DFT results

crystal, space group, theory, result
ordered Zr0.5Ti0.5F3, R-3m, r2SCAN+U shifted to the HSE06 gap, "static refractive index n(0) 1.64; high-frequency dielectric constant 2.69; RI at 589 nm 3.02; E_onset (direct absorption, α = 1/μm) 1.99 eV; calculated absorption onset energy minus bandgap 0.13 eV; E_onset (direct absorption, α = 10/μm) 2.08 eV"
Sr2VN3, Cmce, DFT-r2SCAN, m_e* (DOS) 1.1 m0; effective density of states for electrons at T = 300 K 3e+19 cm⁻³; energy difference between the first and second conduction bands 0.13 eV; hole eff. mass 1.0 m0; DOS effective mass m*_DOS (holes) 2.4 m0; effective valence band density of states (300 K) 9.4e+19 cm⁻³
Zr2Ni17, R-3m, DFT-r2SCAN, electronic DOS at the Fermi energy 1.01 per eV per atom
Ba4In2Te2S5, P4/mbm, r2SCAN+rVV10, occupation n_5p per Ba atom 6.0; Ba 5p-band center vs. VBM (occupied states) -12.24 eV; occupation n_5s per In atom 1.0; In 5s-band center vs. VBM (occupied states) -6.02 eV; occupation n_5p per In atom 1.7; occupation n_5s per Te atom 1.8
CuMn3Sn2S8, R3m, DFT-r2SCAN, heat of formation -0.69 eV per atom
NbSe2, R-3m, r2SCAN+rVV10, NN Nb–Se separation 2.60 angstrom
Ti2MnPt3, P4/mmm, DFT-r2SCAN, NN Mn–Pt separation 2.74 angstrom; NN Ti–Pt separation 2.75 angstrom
C21H30AuF6Sb, R3, r2SCAN+rVV10, NN C–H separation 1.08 angstrom; NN Sb–F separation 1.89 angstrom; NN Au–C separation 2.26 angstrom
Zr4CoCuAs2, Pm, DFT-r2SCAN, "volume dependence of the magnetic moment, ∂ln m/∂ln V 2.93; bulk modulus B 140 GPa"
AlSiTe, R-3m, r2SCAN+rVV10, K_0 34 GPa
Ag2SiTe3, Cmc2_1, r2SCAN+rVV10, hole effective mass along a 0.40 m0; m_h* along b 0.71 m0; hole effective mass along the c axis 0.79 m0
(O2)RuF5, Immm, r2SCAN+rVV10, size of the O NMR quadrupolar coupling C_Q 7.82 MHz; maximum oxygen nuclear quadrupole resonance (NQR) frequency 2.34 MHz